First-principles data

| crystal | symmetry | case | theory | remark | E<sub>m</sub> (along [0 1 0] and possibly other directions) [eV] |
|---|---|---|---|---|---|
| 3C-CSi | F-43m | diffusion of the Al<sub>Si</sub>-Vac<sub>Si</sub> complex, q=-1 | r2SCAN | only the highest hops were relaxed with spin polarisation; At the saddle of hop 2, ⟨S²⟩ is above 1, so a quintet or higher spin is mixed in too; At the saddle of hop 2, a fresh start with opposite moments came out 0.06 eV below the relaxed run, with a largest force of 0.23 eV/Å | 4.76 |
| θ-Al<sub>2</sub>O<sub>3</sub> | C2/m | diffusion of the N<sub>O</sub>-Vac<sub>O</sub> complex, q=-1 | r2SCAN | only the highest hops were relaxed with spin polarisation | 4.52 |